Simulation summary

Measurements on Cu2PbS4Si (α, trigonal) find a density of 5.0664 g/cm³ (calculated from X-ray cell). We ran r2SCAN+rVV10 on monoclinic Cu2PbS4Si in No. 7 (non-spin-polarized) and found that its volumetric mass density is 5.05 g/cm^3 and its cohesive energy E_c is 4.07 eV per atom.
We ran r²SCAN on rhombohedral NaP4Zr3 in No. 166 and found that its volumetric mass density is 4.36 g/cm^3, its energy relative to competing phases is 45 meV per atom, its cohesive energy E_c is 5.21 eV per atom and its DOS(E_F) is 0.26 per eV per atom.
When NiPtSb2 in P-3m1 is calculated with r²SCAN, the volumetric mass density is 10.89 g/cm^3, the energy relative to competing phases is 43 meV per atom, the cohesive energy E_c is 4.21 eV per atom and the DOS(E_F) is 0.56 per eV per atom.
When trigonal CsCu2P2Y in No. 164 is calculated with BEEF-vdW, the volumetric mass density is 5.05 g/cm^3 and the DOS(E_F) is 0.12 per eV per atom.
When triclinic Ag2O9Si4 in No. 1 is calculated with r²SCAN, the volumetric mass density is 3.41 g/cm^3 and the cohesive energy E_c is 5.73 eV per atom.
When HfBe in Cmcm is calculated with r²SCAN, the volumetric mass density is 10.04 g/cm^3, the energy relative to competing phases is 45 meV per atom, the cohesive energy E_c is 5.19 eV per atom and the DOS(E_F) is 0.84 per eV per atom.
As measured, Be(OH)2 (P212121) has a cohesive energy of 517.98 kcal/mol (single crystal, atomization enthalpy at 298.15 K). As measured, Be(OH)2 (α) has a density of 1.92 g/cm³. We ran r2SCAN+rVV10 on orthorhombic beryllium hydroxide (Be(OH)2) in No. 41 and found that its volumetric mass density is 2.18 g/cm^3, its energy relative to competing phases is 30 meV per atom and its cohesive energy E_c is 4.68 eV per atom.
We ran r2SCAN+rVV10 on LaZnSb2 in P4/nmm and found that its volumetric mass density is 7.11 g/cm^3, its energy relative to competing phases is 64 meV per atom, its cohesive energy E_c is 3.62 eV per atom and its DOS(E_F) is 0.38 per eV per atom.
We ran r2SCAN+rVV10 on SrAuSb in P63/mmc and found that its volumetric mass density is 8.12 g/cm^3, its energy relative to competing phases is -133 meV per atom, its cohesive energy E_c is 3.85 eV per atom and its DOS(E_F) is 0.03 per eV per atom.
We ran r2SCAN+rVV10 on orthorhombic LiO3Pa in No. 71 and found that its volumetric mass density is 8.01 g/cm^3, its energy relative to competing phases is 97 meV per atom and its cohesive energy E_c is 6.76 eV per atom.
When trigonal Th3Yb2 in No. 164 is calculated with r2SCAN+rVV10, the volumetric mass density is 10.91 g/cm^3, the energy relative to competing phases is 41 meV per atom, the cohesive energy E_c is 4.68 eV per atom and the DOS(E_F) is 1.54 per eV per atom.
When rhombohedral AuIO2Sr2 in No. 166 is calculated with r²SCAN, the volumetric mass density is 5.91 g/cm^3, the energy relative to competing phases is 7 meV per atom and the cohesive energy E_c is 4.41 eV per atom.
We ran r²SCAN on tetragonal GaNiPt2 in No. 123 (non-spin-polarized) and found that its volumetric mass density is 15.73 g/cm^3, its cohesive energy E_c is 5.16 eV per atom and its DOS(E_F) is 1.001 per eV per atom.
When cubic AlBePt2 in No. 225 is calculated with r²SCAN, the volumetric mass density is 13.58 g/cm^3, the cohesive energy E_c is 5.52 eV per atom and the DOS(E_F) is 0.406 per eV per atom.
When NaYTe2 in R-3m is calculated with r2SCAN+rVV10, the volumetric mass density is 4.89 g/cm^3, the energy relative to competing phases is -110 meV per atom and the cohesive energy E_c is 4.20 eV per atom.
When tetragonal Ca3Pd13Sb2 in No. 139 is calculated with r²SCAN, the volumetric mass density is 9.07 g/cm^3, the cohesive energy E_c is 4.12 eV per atom and the DOS(E_F) is 0.189 per eV per atom.
When cubic BeO4Rh2 in No. 227 is calculated with r²SCAN, the volumetric mass density is 6.92 g/cm^3 and the cohesive energy E_c is 5.08 eV per atom.
When monoclinic pertechnetyl fluoride (TcO3F) in No. 4 is calculated with r2SCAN+rVV10, the volumetric mass density is 3.89 g/cm^3, the energy relative to competing phases is 39 meV per atom and the cohesive energy E_c is 4.79 eV per atom.
We ran r2SCAN+rVV10 on ullmannite-type NiSbSe and found that its volumetric mass density is 7.69 g/cm^3, its energy relative to competing phases is -28 meV per atom, its cohesive energy E_c is 3.80 eV per atom and its DOS(E_F) is 0.45 per eV per atom.
We ran r2SCAN+rVV10 on orthorhombic NiTh in No. 63 and found that its volumetric mass density is 11.38 g/cm^3, its energy relative to competing phases is 7 meV per atom, its cohesive energy E_c is 6.00 eV per atom and its DOS(E_F) is 0.70 per eV per atom.
We ran r²SCAN on orthorhombic Mg3NP in No. 62 and found that its volumetric mass density is 2.72 g/cm^3, its energy relative to competing phases is -20 meV per atom and its cohesive energy E_c is 3.55 eV per atom.
We ran GGA-PBE on hexagonal AuBaGe in No. 194 and found that its volumetric mass density is 7.83 g/cm^3, its energy relative to competing phases is -5 meV per atom, its cohesive energy E_c is 3.55 eV per atom and its DOS(E_F) is 0.98 per eV per atom.
When orthorhombic CeIrSb in No. 62 is calculated with GGA-PBEsol, the volumetric mass density is 11.78 g/cm^3 and the DOS(E_F) is 0.62 per eV per atom.
In the lab, LiGaO2 (phase not stated) shows a density of 4187 kg/m³ (single crystal, orthorhombic 2mm). When LiGaO2 in Pmc21 is calculated with r2SCAN+rVV10, the volumetric mass density is 4.29 g/cm^3 and the cohesive energy E_c is 4.83 eV per atom.